Computed values

* NiSb<sub>2</sub> (space group Pa-3, No. 205): r²SCAN formation energy -0.15 eV per atom [expt.: NiSb2 (ε, Pnnm): formation enthalpy = -74.1 kJ/mol]
* ZrNbSe<sub>4</sub> (space group P2/m, No. 10): rVV10 formation energy -1.02 eV per atom
* ordered Sn<sub>0.2</sub>Ge<sub>0.4</sub>Si<sub>0.4</sub> (space group C2/m, No. 12): PBEsol formation energy 0.07 eV per atom
* Ni<sub>10</sub>Au<sub>2</sub>In<sub>3</sub>Co (space group Pmmm, No. 47): r²SCAN formation energy 0.03 eV per atom
* CsLiAg<sub>2</sub>Br<sub>4</sub> (space group I222, No. 23): HSE06 formation energy -1.20 eV per atom
* V2Sn3Te10 (space group C2/m): MACE-MPA-0 (machine-learned potential) formation energy -0.22 eV per atom
* V<sub>2</sub>Cu<sub>5</sub>Ni (space group P-4m2, No. 115): SevenNet-l3i5 (machine-learned potential) formation energy 0.11 eV per atom
* ordered Ta<sub>2.75</sub>Nb<sub>0.25</sub>Cr (space group Pm-3m, No. 221): PBEsol formation energy 0.08 eV per atom
* V<sub>5</sub>IrGa<sub>2</sub> (space group I4/mmm, No. 139): HSE06 (remark: doubtful: it includes the strain energy of another functional's geometry) formation energy -0.28 eV per atom
* NaAg<sub>4</sub>Cl<sub>5</sub> (space group I4/mmm, No. 139): vdW-DF-cx (remark: doubtful: it includes the strain energy of another functional's geometry) formation energy -0.88 eV per atom
* Sn<sub>4</sub>SeS<sub>3</sub>Te<sub>4</sub> (space group Cm, No. 8): r²SCAN+rVV10 formation energy -0.30 eV per atom
* CoNiCu (space group P4mm): PBEsol formation energy 0.09 eV per atom
* Ru<sub>4</sub>IrCo<sub>9</sub> (space group P3m1, No. 156): MACE-MPA-0 (machine-learned potential) formation energy 0.11 eV per atom
* SrPdIn (space group Pnma, No. 62): PBEsol formation energy -0.66 eV per atom
* VCuAl (space group P4/nmm): HSE06 (remark: doubtful: it includes the strain energy of another functional's geometry) formation energy -0.25 eV per atom
* CsKNaP (space group P-3m1, No. 164): r²SCAN formation energy -0.39 eV per atom